First-principles data

PBEsol run on YAgNiGe2 [I-4m2] (remark: without LO-TO splitting) finished: ω_max(Γ) = 272 cm-1